First-principles data

orthorhombic ZrCs2O3 (Cmcm) by r²SCAN+SOC → r2SCAN gap with the coupling 4.43 eV
tetragonal Pt9CoZr2 (P4/mmm) by DFT-r2SCAN → shear modulus 95.9 GPa, Young's modulus 254 GPa, Poisson ratio 0.32, density 17.6 g/cm³, hydrostatic bulk modulus 239 GPa, universal anisotropy index 0.40
ZnSeO3 (C2/m) by r²SCAN+rVV10 → energy above hull 52 meV/atom, cohesive energy 3.77 eV/atom, density 4.71 g/cm³ [lab value: ZnSeO3 (orthorhombic): density 4.75 g/cm³ (calculated from X-ray cell)]
orthorhombic HfZnBa2S5 (Cmc21) by r²SCAN+rVV10 → electron mass (along a) 0.24 m_e, electron mass (along c) 0.87 m_e, electron mass (along b) 3.1 m_e
CsMgFe2I8 (P1) by r²SCAN+U+rVV10 → nearest neighbours (Fe–I) 2.53 Å, nearest neighbours (Mg–I) 2.81 Å, nearest neighbours (Cs–I) 4.05 Å
tetragonal Zn2Ni2Mg (P4/mbm) by DFT-r2SCAN → elastic constant (C11) 177 GPa, elastic constant (C12) 125 GPa, elastic constant (C13) 72.4 GPa, elastic constant (C33) 235 GPa, elastic constant (C44) 67.3 GPa, elastic constant (C66) 46.6 GPa
orthorhombic AuSrBaGe2Si (Fmmm) by DFT-r2SCAN → permittivity at 633 nm (ε1) 7.5, permittivity at 633 nm (ε2) 17
La5Ir2Sb (I4/mcm) by DFT-r2SCAN → calculated band gap 0.00 eV